DFT results

Formula & Space group & Functional & Result \\
\hline
CaRhSbO6 & P-31c & r2SCAN meta-GGA & electric field gradient V$_{zz}$ at Ca -1.36 ×10²¹ V/m²; calcium electric field gradient (EFG) asymmetry parameter 0.37; magnitude of C$_{Q}$(Ca) 1.34 MHz; position of the highest-frequency peak in the calcium NQR spectrum 0.283 MHz; electric field gradient V$_{zz}$ at Rh 6.19 ×10²¹ V/m²; rhodium electric field gradient (EFG) asymmetry parameter 0.57 \\
ScZnSn & No. 194 & r2SCAN meta-GGA & electric field gradient V$_{zz}$ at Sc -2.53 ×10²¹ V/m²; scandium electric field gradient (EFG) asymmetry parameter 0.00; magnitude of C$_{Q}$(Sc) 13.5 MHz; position of the highest-frequency peak in the scandium NQR spectrum 2.89 MHz; electric field gradient V$_{zz}$ at Zn 2.85 ×10²¹ V/m²; zinc electric field gradient (EFG) asymmetry parameter 0.00 \\